DFT-PBE gives GST124 (GeSb2Te4) [R-3m] (+1.5% biaxial strain parallel to (10-10)) (remark: doubtful) a N(E) within ~0.2 eV of E_F of 0.332 states/eV per atom.
PBE+SOC predicts that PbZnTe2 [R-3m] has a N(E) within ~0.2 eV of E_F of 0.150 states/eV per atom and an average Fermi velocity of 5.125 10⁵ m/s.
PET-OMat-S (machine-learned potential) predicts that Al3Ge2 [P4/mbm] (remark: doubtful: the cell is unstable against strain in DFT) has an elastic constant C11 of 69.62 GPa, an elastic constant C12 of 78.02 GPa, an elastic constant C13 of 59.04 GPa, an elastic constant C33 of 86.34 GPa and an elastic constant C44 of 16.20 GPa.
PET-OMAD-S (machine-learned potential) gives ordered Ba0.5Sr0.5Ga5 [P6/mmm] (remark: without LO-TO splitting) a highest-frequency Γ mode without LO–TO splitting of 207 1/cm.
SevenNet-0 (machine-learned potential) predicts that YSn3 [Fm-3m] (at the lattice parameters of YCd3) has a lowest optical phonon frequency at Γ (imaginary shown as negative) of 57.87 1/cm.
DFT-PBEsol predicts that Pb2ZrTiO6 [P4mm] (-0.8% uniaxial strain along [100]) has a total energy per atom referenced to zero strain of 0.529 meV per atom and a σ (uniaxial, tension positive) of -1.480 GPa.
DFT-PBE predicts that TiW [Cmmm] has a N(E) within ~0.2 eV of E_F of 1.411 states/eV per atom and an average Fermi velocity of 3.986 10⁵ m/s.
DFT-r2SCAN predicts that Na4CoO3 [Cc] has a maximum local spin moment of 2.520 μB.
SevenNet-0+D3(BJ) (machine-learned potential) gives GaAlWO6 [P-421m] a Voigt–Reuss–Hill shear modulus of 95.33 GPa, an E_VRH of 247.7 GPa, an elastic constant C11 of 274.5 GPa, an elastic constant C12 of 173.7 GPa, an elastic constant C13 of 145.4 GPa and an elastic constant C33 of 381.3 GPa.
PET-OMat-S (machine-learned potential) predicts that tetragonal SrTiO3 [I4/mcm] has a lowest optical phonon frequency at Γ (imaginary shown as negative) of -134.8 1/cm.
DFT-r2SCAN predicts that Sr3MnSi2O8 [C2/c] has a net magnetic moment μ of 0.36 Bohr magnetons per atom.
DFT (LDA) gives CoNiSi2 [Pmn21] (+3.38% shear deformation between [001] and [010]) a N(E) within ~0.2 eV of E_F of 0.322 states/eV per atom, a total energy per atom referenced to zero strain of 6.618 meV per atom and a σ_shear of 5.511 GPa.
MACE-MPA-0 (machine-learned potential) gives Hf3SnO8 [P-1] an atomic volume of 14.2 Å^3/atom.
DFT-PBE predicts that Ti3InN4 [Pm-3m] has a D_calc of 6.207 g/cm^3, an average nearest-neighbor distance of 2.191 angstrom, a length of lattice vector a of 4.382 angstrom and a ⟨d_NN⟩ (Ti site, 6-fold coordination) of 2.191 angstrom.
MACE-MPA-0 (machine-learned potential) predicts that a 2D sheet of SnPt2SSe5 (in-plane uniaxial ε = -0.5%, ⊥ shortest lattice translation) has a total energy per atom referenced to zero strain of 0.197 meV per atom and an in-plane uniaxial stress (+ tensile, − compressive) of -0.315 N/m.
DFT-PBEsol predicts that CsCl-type SiCo [Pm-3m] (remark: doubtful: the cell is unstable against strain in DFT) has an elastic constant C11 of 196.8 GPa, an elastic constant C12 of 243.7 GPa and an elastic constant C44 of 80.13 GPa.